Calculated properties

At the r2SCAN+rVV10 level, orthorhombic GaKCs2P2 in Ibam, #72 shows an unsigned quadrupole coupling constant (QCC) of K of 6.14 MHz, a highest ν<sub>NQR</sub>(K) of 3.20 MHz, an electric field gradient (EFG) V<sub>zz</sub> at gallium nuclei of -1.15 ×10²¹ V/m², an asymmetry parameter η of the Ga EFG tensor of 0.68, an unsigned quadrupole coupling constant (QCC) of Ga of 4.74 MHz and a highest ν<sub>NQR</sub>(Ga) of 2.54 MHz.
At the DFT-r2SCAN level, Ca<sub>2</sub>NiCuSn<sub>4</sub> in #38 shows an imaginary part of the interband dielectric function at 0.5 eV of 44, an imaginary part of the interband dielectric function at 0.75 eV of 31, an imaginary part of the interband dielectric function at 1 eV of 18, an imaginary part of the interband dielectric function at 1.25 eV of 18, an imaginary part of the interband dielectric function at 1.5 eV of 16 and an imaginary part of the interband dielectric function at 2 eV of 15.
At the DFT-r2SCAN level, HfFe4Au in F-43m shows a small-sphere absorption in water over the 400–700 nm range of 16 μm²/μm³ and a small-sphere absorption in water over the 700–1350 nm range of 3.9 μm²/μm³.
At the DFT-r2SCAN level, Fe<sub>4</sub>Pt<sub>5</sub>Au in #123 shows a calculated fundamental gap including spin–orbit effects of 0.00 eV.